beta-Si3N4, defect pair of a phosphorus substitutional on silicon and a phosphorus substitutional on silicon, M_tot = 1 μ_B at q = +1, M_tot = 0 μ_B at q = 0, metastable state at q = 0 by DD-r2SCAN + one-dimensional multiphonon theory with HSE06 coupling (remark: one charge is never the lowest (negative U); other routes probably dominate; depends on where the coupling is taken; such values missed their lab check badly, and real capture can be far faster) -> direct multiphonon capture cross-section at 300 K (electron capture at charge +1) 9.8e-19 cm²
reaction Ni(iPr-dad)2* → Ni(CH3CH(CH3)NCHCHNC(CH3)CH3)(iPr-dad)* + H* on Al-terminated Ni2Al3(10-11), iPr-dad: 1,4-diisopropyl-1,4-diazabutadiene by harmonic transition-state theory on rev-vdW-DF2 (remark: this method missed its lab check on barriers; a reactant or product has no intact minimum) -> log10 of the forward rate constant in s⁻¹ (200 °C) 2.0, log10 of the forward rate constant in s⁻¹ (300 °C) 3.7, log10 of the forward rate constant in s⁻¹ (400 °C) 4.9, log10 of the reaction probability per collision from the gas (300 °C) 0.0